DFT results

compound	space group	method	result
tetragonal Li4Zn2SnGe	P-4m2	r²SCAN	Li–Ge nearest-neighbor distance 2.67 Å; shortest Li–Li distance 2.67 Å; Li–Zn nearest-neighbor distance 2.68 Å; Zn–Sn nearest-neighbor distance 2.77 Å
CaCu2Si	R-3m	r²SCAN	Cu–Si nearest-neighbor distance 2.39 Å; Ca–Cu nearest-neighbor distance 2.87 Å
tetragonal Sr3Cu2O7	I4/mmm	r²SCAN	Cu–O nearest-neighbor distance 1.89 Å; Sr–O nearest-neighbor distance 2.50 Å
monoclinic CuNi3Se8	C2/m	r²SCAN	Ni–Se nearest-neighbor distance 2.38 Å; Cu–Se nearest-neighbor distance 2.39 Å
monoclinic VPdAu2	P2_1/m	r²SCAN	V–Pd nearest-neighbor distance 2.69 Å; V–Au nearest-neighbor distance 2.73 Å; Pd–Au nearest-neighbor distance 2.79 Å
Rb3Cu8S6	C2/m	r²SCAN	Cu–S nearest-neighbor distance 2.20 Å; Rb–S nearest-neighbor distance 3.30 Å
rhombohedral Li7UO6	R3	r2SCAN+U	Li–O nearest-neighbor distance 1.86 Å; U–O nearest-neighbor distance 2.14 Å
triclinic Y4Cu7O16	P-1	r²SCAN	Cu–O nearest-neighbor distance 1.79 Å; Y–O nearest-neighbor distance 2.21 Å
orthorhombic Zr6Co2Ga	Immm	r²SCAN	shortest Co–Co distance 2.52 Å; Zr–Co nearest-neighbor distance 2.54 Å; Zr–Ga nearest-neighbor distance 2.83 Å
monoclinic Cs3(HPO4)(H2PO4)	Cm	r²SCAN	H–O nearest-neighbor distance 1.01 Å; P–O nearest-neighbor distance 1.50 Å; Cs–O nearest-neighbor distance 2.98 Å
Fr2HgPdCl6	I4/mmm	r2SCAN+rVV10	Pd–Cl nearest-neighbor distance 2.33 Å; Hg–Cl nearest-neighbor distance 2.35 Å; Fr–Cl nearest-neighbor distance 3.73 Å
monoclinic CoPd6Cu3	P2_1/m	r²SCAN	Co–Pd nearest-neighbor distance 2.55 Å; Pd–Cu nearest-neighbor distance 2.56 Å; shortest Pd–Pd distance 2.69 Å
monoclinic Ca3Zn3Ga	C2/m	r²SCAN	shortest Zn–Zn distance 2.54 Å; Zn–Ga nearest-neighbor distance 2.56 Å; Ca–Zn nearest-neighbor distance 3.07 Å
monoclinic Ti8ZnBi2	C2/m	r²SCAN	shortest Ti–Ti distance 2.71 Å; Ti–Zn nearest-neighbor distance 2.80 Å; Ti–Bi nearest-neighbor distance 2.89 Å
orthorhombic Ba2MnZrSe5	Cmc2_1	r2SCAN+rVV10	Mn–Se nearest-neighbor distance 2.45 Å; Zr–Se nearest-neighbor distance 2.61 Å; Ba–Se nearest-neighbor distance 3.16 Å
orthorhombic Rb2SnBr4	Cmmm	r2SCAN+rVV10	Sn–Br nearest-neighbor distance 2.98 Å; Rb–Br nearest-neighbor distance 3.39 Å
monoclinic YInBr4	C2/m	r2SCAN+rVV10	Y–Br nearest-neighbor distance 2.75 Å; In–Br nearest-neighbor distance 3.27 Å
cubic Bi12AlO20	I23	r²SCAN	Al–O nearest-neighbor distance 1.79 Å; Bi–O nearest-neighbor distance 2.07 Å
Ba2Pd2Bi	C2/c	r2SCAN+rVV10	shortest Pd–Pd distance 2.78 Å; Pd–Bi nearest-neighbor distance 2.89 Å; Ba–Pd nearest-neighbor distance 3.23 Å
Nb5Ru	Cmmm	r²SCAN	shortest Nb–Nb distance 2.79 Å; Nb–Ru nearest-neighbor distance 2.79 Å
Ba2AuP3	Fmmm	r2SCAN+rVV10	shortest P–P distance 2.13 Å; Au–P nearest-neighbor distance 2.35 Å; Ba–P nearest-neighbor distance 3.31 Å
tetragonal ZrPd5P	P4/mmm	r²SCAN	Pd–P nearest-neighbor distance 2.45 Å; Zr–Pd nearest-neighbor distance 2.82 Å
tetragonal Pd2NbAl	P4/mmm	r²SCAN	Pd–Al nearest-neighbor distance 2.59 Å; shortest Nb–Nb distance 2.87 Å
monoclinic C6H2CdN2O4	P2_1/c	r2SCAN+rVV10	C–H nearest-neighbor distance 1.08 Å; C–O nearest-neighbor distance 1.24 Å; C–N nearest-neighbor distance 1.33 Å; Cd–O nearest-neighbor distance 2.24 Å